Computed values

With scalar-relativistic CCSD(T), we obtain for the N–N pair (neutral atoms, isolated) (for the lowest-energy unrestricted determinant found) (remark: less sure, as one determinant describes the pair poorly; unlike r2SCAN's) a number of unpaired electrons (nα − nβ) at r = 0.3 Å of 0.00. Calculations on the (O_N + V_B) complex in c-BN (lowest-energy configuration for each charge state) with r²SCAN (remark: not checked against measurements) yield a lowest principal value of the force dipole tensor at defect charge q = 0 (positive when it dilates the crystal) of -0.9 eV, a median of the three elastic dipole tensor eigenvalues for the defect with charge 0 (positive when the crystal tends to expand) of -0.9 eV and an elastic dipole tensor, max. principal value (q = 0, > 0 for expansion) of 6.6 eV. With PBE0-D3(BJ)//ωB97X-D3(BJ), we obtain for the gas-phase dissociative electron attachment e⁻ + SnH2Et2 → SnH2Et⁻ + C2H5 (remark: not checked against measurements) a minimum energy thermochemically required for the reaction at 0 K of 0.94 eV. With r²SCAN ΔSCF on r²SCAN+rVV10 geometries, we obtain for a Ta atom (bonded to 5 N, and to 2 Ir of the surface) of intact adsorbed Ta(NMe2)5 on bare Ir(111) surface (surface coverage 0.98 nm⁻²) (remark: not checked against measurements; partly dissociated, with a bond stretched by over 18%; less sure for a transition metal in a compound) a core-level Ta 4f7/2 binding-energy shift (relative to Ta bonded to 5 N in gaseous Ta(NMe2)5, after adding the adsorbate-free surface's work function) of 0.59 eV, an initial-state part of the Ta 4f7/2 shift (relative to Ta bonded to 5 N in gaseous Ta(NMe2)5, after adding the adsorbate-free surface's work function) of 2.95 eV and a final-state (screening) part of the Ta 4f7/2 shift (relative to Ta bonded to 5 N in gaseous Ta(NMe2)5, after adding the adsorbate-free surface's work function) of -2.36 eV. With harmonic transition-state theory on RPBE//rev-vdW-DF2, we obtain for *TiNCl2 + *H → *TiNCl + *HCl on the mixed N/Ti-terminated TiN(100) surface (remark: freeing the products takes more than this barrier; only an estimate, as no saddle converged; a reactant or product has no intact minimum) a log10 of the forward rate constant in s⁻¹ at 200 °C, per site at unit coverages of -10.9, a log10 of the forward rate constant in s⁻¹ at 300 °C, per site at unit coverages of -6.5 and a log10 of the forward rate constant in s⁻¹ at 400 °C, per site at unit coverages of -3.3. Calculations on an O vacancy in amorphous In-Ga-Zn oxide (In:Ga:Zn = 1:3:6) (154-atom sample no. 3) with HISS (remark: a learned potential made the glass; not checked against measurements; the highest saddle's energy is only estimated) yield a long-range Em from the lowest-energy site in the +2 charge state of 1.74 eV. With BEEF-vdW on rescaled rev-vdW-DF2 geometries, we obtain for a substitutional Zn impurity at a lattice site 4.2 Å beneath the (0001) surface of Ru (remark: the same calculation in rev-vdW-DF2 missed its lab check on pure metals) a Zn-for-Ru substitution energy vs. solid zinc and ruthenium of 0.42 eV. Calculations on the reaction InCl3(THF)* + 3 H* (on O) → In vacancy holding 3 H + InCl3(THF)(g) at a top In atom (originally bonded to 5 O) on clean bixbyite In2O3(111) (1.78 nm^2 surface supercell) with RPBE//r²SCAN+rVV10 (remark: not checked against measurements; a state may be metastable; the last uptake includes an O atom's return to its site) yield an E_des of the etch product of 0.96 eV.